Simulation summary

[r²SCAN] polar o-phase (Pca21) Hf0.25Zr0.75O2 containing uncompensated O vacancies at a site concentration of 3.12%, zero stress, single Zr24Hf8O62 SQS, homogeneous polarization switching via Pbcm, O ions crossing the cation planes (remark: not checked against measurements): ΔEsw (switching barrier) = 136.9 meV per formula unit, reaction energy of polarization switching, E_final − E_initial, without dopant rearrangement = 3.7 meV per formula unit, Ps along c (ΔP/2) = 66.5 μC/cm²
[PBEsol] cation-codoped polar orthorhombic HfO2 containing In (3.12% of cation sites) and Ta (3.12% of cation sites), σ = 0, one Hf30InTaO64 SQS supercell, coherent polarization reversal with polar/spacer layer exchange (remark: not checked against measurements): ΔEsw (switching barrier) = 79.6 meV per formula unit, reaction energy of polarization switching, E_final − E_initial, without dopant rearrangement = -0.3 meV per formula unit, Ps along c (ΔP/2) = 54.2 μC/cm²
[PBEsol] N-substituted o-ZrO2 (Pca2₁, polar) with N on 3.12% of anion sites and compensating vacancies on 1.56% of O sites, polarization flipped uniformly in a stress-free Zr32O61N2 cell, Pbcm route with oxygen moving to the other side of the cation planes (remark: not checked against measurements): ΔEsw (switching barrier) = 147.6 meV per formula unit, reaction energy of polarization switching, E_final − E_initial, without dopant rearrangement = 16.8 meV per formula unit, Ps along c (ΔP/2) = 66.3 μC/cm²
[PBEsol] polar orthorhombic Hf0.5Zr0.5O2 with Si substituting for 3.12% of the cations, zero external stress, single Zr16Hf15SiO64 SQS cell, lowest-lying free (unconstrained) switching path found, 32-f.u. cell (remark: not checked against measurements): ΔEsw (switching barrier) = 19.2 meV per formula unit
[r²SCAN+rVV10] wurtzite GaN with La on 8.33% of the cation sites, (0001) film at +1% biaxial strain, one quasi-random Ga44La4N48 cell, uniform polarization reversal through the layered hexagonal structure (remark: not checked against measurements): ΔEsw (switching barrier) = 470.7 meV per formula unit, reaction energy of polarization switching, E_final − E_initial, without dopant rearrangement = 1.3 meV per formula unit, Ps along c (ΔP/2) = 122.5 μC/cm²
[PBEsol] GaN (wurtzite), Sc content 25% of cation sites, (0001) film, +1% biaxial strain, Ga36Sc12N48 SQS cell, homogeneous polarization switching via the h-BN-like structure (remark: not checked against measurements): ΔEsw (switching barrier) = 310.4 meV per formula unit, reaction energy of polarization switching, E_final − E_initial, without dopant rearrangement = 2.0 meV per formula unit
[r²SCAN] Hf0.5Zr0.5O2 in the polar orthorhombic Pca2_1 phase, (001)-oriented film at -2% biaxial strain, single Hf16Zr16O64 special quasirandom structure, lowest unconstrained polarization-switching path found for 32 formula units (remark: not checked against measurements; the path passes a structure below both polar states): ΔEsw (switching barrier) = 30.1 meV per formula unit
[PBEsol] ZrO2 (polar orthorhombic, Pca2_1) co-doped with Gd on 3.12% and Ga on 3.12% of cation sites, with charge-compensating vacancies on 1.56% of the O sublattice, σ = 0, one Zr30GdGaO63 SQS supercell, coherent polarization reversal with polar/spacer layer exchange (remark: not checked against measurements): ΔEsw (switching barrier) = 28.5 meV per formula unit, reaction energy of polarization switching, E_final − E_initial, without dopant rearrangement = 12.5 meV per formula unit, Ps along c (ΔP/2) = 48.2 μC/cm²